solid Fe(C11H19Si)2 (C11H19Si has SMILES CC1(C)C=C[C-]([Si](C)(C)C)C=C1), 8 formula units per primitive cell of the P21/c molecular crystal; r2SCAN+rVV10//rev-vdW-DF2 (remark: the same calculation in rev-vdW-DF2 missed its lab check on differences between like compounds); vibrationless sublimation energy Δ_subE at 0 K: 127.8 kJ mol⁻¹; estimated sublimation enthalpy ΔH_sub at 298 K (static ΔE_sub − 2RT): 122.9 kJ mol⁻¹
SiHCl3(ads) → SiHCl2(ads) + Cl(ads) on Si-terminated TaSi2(10-12) at an Cl precoverage of 7.9 nm⁻², cell cross-section 1.53 nm^2; harmonic transition-state theory on r2SCAN+rVV10//rev-vdW-DF2 (remark: the same calculation in rev-vdW-DF2 missed its lab check on clean surfaces' barriers; the surface itself rearranges; the layer rearranges into a lower form than its reference; the layer has a lower arrangement that the search missed; counts from the reactant's rearranged layer; the top may be too high, as its layer is in a higher form than the reactant's; may include a further rebuilding of the surface; may be too fast, as any rise to the separated fragments isn't counted); log10 of the forward rate constant in s⁻¹ at 200 °C: -11.7; log10 of the forward rate constant in s⁻¹ at 300 °C: -7.6; log10 of the forward rate constant in s⁻¹ at 400 °C: -4.7
Si(111):H (1 H per top Si) + 3.5 HF/nm², recoil ejection of H from the surface, 4.511 eV primary knock-on atom H in the topmost position, 1 H–Si bond to the slab, directed along the normal toward vacuum, 1.15 nm² cell, 0 K, one simulation; r2SCAN molecular dynamics; perpendicular kinetic energy E⊥ of H at 1.87 fs: 3.86 eV; perpendicular kinetic energy E⊥ of H at 4.01 fs: 2.49 eV; perpendicular kinetic energy E⊥ of H at 6.72 fs: 1.23 eV; perpendicular kinetic energy E⊥ of H at 10.25 fs: 0.63 eV; perpendicular kinetic energy E⊥ of H at 16.19 fs: 0.31 eV
monoclinic Ga2O3, Hf_Ga–V_Ga pair, charge -1, spin 1/2, on the Ga site with 4 O at a mean 1.84 Å and the Ga site with 4 O at a mean 1.84 Å, about Cs symmetry, nucleus: Hf with 6 O at 2.04 to 2.08 Å, part of the defect, 3.74 Å from the atom with the most spin; hybrid DFT (HSE06) (remark: this charge is never the stable one; the isotropic part lacks core polarization); ¹⁷⁷Hf principal hyperfine coupling constant (smallest in magnitude): -0.28 MHz; ¹⁷⁷Hf HFC principal value Aii (second largest in magnitude): -0.45 MHz; ¹⁷⁷Hf principal hyperfine coupling constant (largest in magnitude): -0.47 MHz
gas-phase ligand-exchange reaction InF3 + SiCl4 → InClF2 + SiCl3F; PBE0-D3(BJ)//ωB97X-D3(BJ) (remark: not checked against measurements; part of the path wasn't followed, so the barrier may be higher); 298 K enthalpy of the transition structure on the singlet PES relative to infinitely separated reactants: -22.0 kJ mol⁻¹
clean IrO2(110), recoil ejection of O from the surface, momentum imparted along the outward normal to the topmost atom, O, held to the surface by 2 O-Ir bonds, 1.20 nm² surface cell at 0 K; RPBE on r2SCAN geometries (remark: not checked against measurements); unrelaxed binding energy of O (cost of removal as a neutral atom, all atoms fixed): 5.28 eV
C interstitial near the nitrided SiO2/4H-SiC interface on the polar faces, 5.5 Å into the amorphous SiO2 from interface 1, the Si face, (0001), of 4H-SiC against nitrided SiO2, bonded to 1 O + 1 Si at charge +2, bonded to 1 O + 2 Si at charge -1, Fermi level at the VBM of 4H-SiC, against graphite; DFT (r2SCAN) (remark: one site in one model; includes a wider rearrangement of the stack; not checked against measurements); ΔEf, charge state +2: 3.81 eV; ΔEf, charge state 0: 3.97 eV
EtOH adsorbed on bare WC(0001), ending in W, coverage 1.14 per nm², intact; vdW-DF2 (remark: the same calculation in r2SCAN+rVV10 missed its lab check); Ead (negative values indicate attraction to the surface): -0.74 eV
trimethylsilylated α-cristobalite SiO2(101) (2.4 OSiMe3/nm², 2.4 OH/nm²), N atom (in a molecule with no bond to the surface; bonded to C and W; one of 2 alike) of intact adsorbed W(NtBu)2(NMe2)2, coverage = 0.61/nm2; r2SCAN+rVV10 (remark: one of several forms of this termination); bonded N–C distance: 1.43 angstrom; bonded N–W distance: 1.77 angstrom; height z (z = 0 at the top heavy atom of the adsorbate-free surface): 3.0 angstrom
diffusion of the interstitial H along the (11-21) twin boundary in WC-type TaN; DFT (r2SCAN) (remark: not checked against measurements); migration barrier along [1-100]: 1.03 eV; migration barrier along [11-2-6]: 1.03 eV; migration barrier along the easiest direction, referenced to bulk: -1.11 eV; migration barrier in the easiest direction minus the bulk's, plus the segregation energy: -1.27 eV
zinc blende SiGe (F-43m), Au_Si, an ordered alloy, charge 0, spin 1/2, about Cs symmetry, nucleus: Ge with 3 Si at 2.35 to 2.39 Å and 1 Au at 2.43 Å, 4.06 Å from the atom with the most spin; hybrid DFT (HSE06) (remark: not the lowest state that a search found; the ground state is unsure; sensitive to the k-mesh; rough, as it's sensitive to the k-mesh; the isotropic part lacks core polarization); ⁷³Ge Fermi contact hyperfine interaction: -8.91 MHz; uniaxial part (A∥ − A_iso)/2 of the Ge-73 hyperfine tensor: -3.05 MHz
monoclinic ZrO2, Cl_O–Ta_Zr pair, charge -1, spin 1/2, on the O site with 3 Zr at a mean 2.09 Å, about C1 symmetry, nucleus: Ta with 6 O at 2.09 to 2.32 Å and 1 Cl at 2.39 Å, part of the defect and with the most spin; PBEsol on HSE06 geometries (remark: this charge is never the stable one); site spin magnetisation (Voronoi-cell integration): 0.521 electrons